DFT results

Formula  Symmetry  System  Functional  Remark  Result
NbN  P63mc  -  TPSS  -  density of states within about 0.2 eV of the Fermi level 0.277 states/eV per atom; mean Fermi velocity 3.323 10⁵ m/s
ordered Cd0.5Zn0.5SnO2  #25  at 6 GPa  r2SCAN+rVV10  -  density of states within about 0.2 eV of the Fermi level 0.106 states/eV per atom
Li2ScTaCo4  #166  at the lattice parameters of Li2ScTaRh4  DFT (PBE)  -  density of states within about 0.2 eV of the Fermi level 0.866 states/eV per atom
ordered Hf0.5Ti0.5Si  #26  -2% strain applied along the [010] axis  WC  -  density of states within about 0.2 eV of the Fermi level 0.260 states/eV per atom
Ga2SbBi  #99  -  PBE+D3(BJ)  doubtful  density of states within about 0.2 eV of the Fermi level 0.268 states/eV per atom; mean Fermi velocity 6.088 10⁵ m/s
Mn3NiN  #221  -  DFT-LDA  -  density of states within about 0.2 eV of the Fermi level 1.158 states/eV per atom
TaAl  Cmmm  -  AM05  -  density of states within about 0.2 eV of the Fermi level 0.366 states/eV per atom; mean Fermi velocity 5.685 10⁵ m/s
IrCo  R-3m  -  DFT (PBEsol)  not the ground state; doubtful  density of states within about 0.2 eV of the Fermi level 1.382 states/eV per atom
Sr2RuNbO6  #123  -  DFT (PBE)  -  density of states within about 0.2 eV of the Fermi level 0.245 states/eV per atom; largest spin moment on one atom 0.882 μB
alpha-MoSi2  -  at 8 GPa  DFT (PBE)  -  density of states within about 0.2 eV of the Fermi level 0.083 states/eV per atom
Ag3In3PbSb  #6  -  LAK  -  density of states within about 0.2 eV of the Fermi level 0.378 states/eV per atom
Sr2TiMoS6  #87  -  DFT (PBE)  -  density of states within about 0.2 eV of the Fermi level 0.449 states/eV per atom; spin polarisation near the Fermi level 29.26 %; largest spin moment on one atom 0.731 μB
W3Ag  #10  under biaxial strain of +1% in the (010) plane  DFT (PBE)  -  density of states within about 0.2 eV of the Fermi level 0.716 states/eV per atom; energy relative to the unstrained cell 3.917 meV/atom; mean in-plane stress, positive in tension 3.749 GPa
Zn2CdPb  #216  -  DFT (PBE)  doubtful  density of states within about 0.2 eV of the Fermi level 0.381 states/eV per atom
CdSn3S3Te  #25  -  DFT (PBE)  doubtful  density of states within about 0.2 eV of the Fermi level 0.091 states/eV per atom
Cr2SbTe  #187  -  DFT (PBEsol)  -  density of states within about 0.2 eV of the Fermi level 0.578 states/eV per atom; mean Fermi velocity 4.162 10⁵ m/s; spin polarisation near the Fermi level 29.12 %; largest spin moment on one atom 2.909 μB
hcp Zn  P63/mmc  -  DFT-LDA  -  density of states within about 0.2 eV of the Fermi level 0.211 states/eV per atom; mean Fermi velocity 13.27 10⁵ m/s
CoPtGeSi  #25  -  DFT (PBE)  -  density of states within about 0.2 eV of the Fermi level 0.585 states/eV per atom; mean Fermi velocity 2.981 10⁵ m/s
Ag4Bi  Ccce  -  r2SCAN meta-GGA  -  density of states within about 0.2 eV of the Fermi level 0.301 states/eV per atom
Hf2ZrSe3Te3  #156  -  DFT (PBEsol)  -  density of states within about 0.2 eV of the Fermi level 0.248 states/eV per atom
SnMoS4  -  two-dimensional crystal  optB88-vdW  -  density of states within about 0.2 eV of the Fermi level 0.400 states/eV per atom
Co3Ni3Cd2C2  #99  +1.5% biaxial (110) strain at constant perpendicular cell length  DFT (PBE)  -  density of states within about 0.2 eV of the Fermi level 0.830 states/eV per atom; spin polarisation near the Fermi level 13.82 %; largest spin moment on one atom 0.479 μB; energy relative to the unstrained cell 6.657 meV/atom; mean in-plane stress, positive in tension 5.849 GPa
ordered Ta0.5Nb0.5As0.5P0.5  #44  under biaxial strain of -1.6% in the (100) plane  PW91  doubtful: the k-mesh, or the interpolation on it, may be too coarse  density of states within about 0.2 eV of the Fermi level 0.142 states/eV per atom
WAl4  I4/m  -1.2% biaxial strain in the (100) plane  DFT (PBE)  doubtful: the cells may differ in a second way, such as a distortion that only some of them made, so their differences needn't come from the stated change  density of states within about 0.2 eV of the Fermi level 0.429 states/eV per atom; energy relative to the unstrained cell -0.439 meV/atom; mean in-plane stress, positive in tension -0.486 GPa
B2 CoTi  #221  -  DFT-LDA  -  density of states within about 0.2 eV of the Fermi level 1.278 states/eV per atom; mean Fermi velocity 3.432 10⁵ m/s; largest spin moment on one atom 0.000 μB
Al2Cu  P-3m1  +1.5% uniaxial strain along [1-100], other dimensions held  DFT (PBEsol)  -  density of states within about 0.2 eV of the Fermi level 0.244 states/eV per atom; mean Fermi velocity 10.03 10⁵ m/s; energy relative to the unstrained cell 1.298 meV/atom; uniaxial stress, positive in tension 2.199 GPa
Ta2NbN3  #174  -  MS2  doubtful  density of states within about 0.2 eV of the Fermi level 0.102 states/eV per atom
Al3Pd2  P-3m1  on the lattice of Al3Ni2  WC  -  density of states within about 0.2 eV of the Fermi level 0.206 states/eV per atom
LaPd2Ge2  I4/mmm  -  DFT (PBEsol)  -  density of states within about 0.2 eV of the Fermi level 0.563 states/eV per atom
AgAuCd2Bi2  R3m  -  SCAN  -  density of states within about 0.2 eV of the Fermi level 0.317 states/eV per atom
CaZn2Cu3  #65  +3% strain applied along the [100] axis  r2SCAN meta-GGA  doubtful: the k-mesh, or the interpolation on it, may be too coarse  density of states within about 0.2 eV of the Fermi level 0.419 states/eV per atom
moncheite (PtTe2)  -  -  PBE+D3(BJ)  -  density of states within about 0.2 eV of the Fermi level 0.417 states/eV per atom